Crystal  Symmetry  System  Method  Remark  Result
(100) monoclinic Co2Cu5 surface  C2/m  8.2 Å thick film  vdW-DF-cx  doubtful: it includes the strain energy of another functional's geometry  γ_surf 2.53 J/m²
trigonal ordered Ga0.5Al0.5Te0.125Se0.875  P3m1  -  HSE06+D3(BJ)  -  theoretical max. energy gap near E_F 1.204 eV; theoretical HOMO-LUMO gap 1.204 eV
Nb11W5  Pm-3m  -  DFT (PBEsol)  -  D(E) averaged from about 0.4 eV below to about 0.4 eV above E_F 0.976 states/eV per atom
Au5CuBi4  -  thin (110)-oriented layer, approximately 12 Å thick, with Sb on the outermost Bi sites  N12  -  D(E) averaged from about 0.2 eV below to about 0.2 eV above E_F 0.502 states/eV per atom
monoclinic Pb4CdTe5  C2/m  -  MACE-MPA-0 (machine-learned potential)  -  atomic volume 33.9 Å^3/atom
(100) tetragonal CeRuSi3 surface  I4mm  10.4 Å thick film  DFT (r2SCAN)  -  γ_surf 1.49 J/m²
monoclinic ordered Ba0.2Ca0.8Te0.2Se0.8  C2/m  -  hybrid DFT (HSE06)  -  density 4.179 g cm⁻³; average nearest-neighbor distance ⟨d_NN⟩ 3.017 angstrom; cell length a 14.51 angstrom; cell parameter along the b axis 4.357 angstrom; length of lattice vector c 10.70 angstrom; lattice parameter β (conventional cell) 119.5 degrees
rhombohedral Sc4Pd2AgIn  R-3m  -  DFT (PBEsol)  -  atomic volume 18.9 Å^3/atom